Zn$_2$SnO$_4$ (P$_{4122}$), with 12.5% of Zn replaced by Ti (3.1 × 10^21 cm^-3), periodic array of neutral dopants, site beside 6 O, at the undoped r2SCAN lattice, no spin-orbit coupling | HSE06 on r2SCAN geometries (remark: not checked against measurements) | CBM shift upon doping, with host-core alignment -0.265 eV | conduction-band-edge spectral weight after doping 95 % | Ti contribution to the conduction band minimum 2.3 %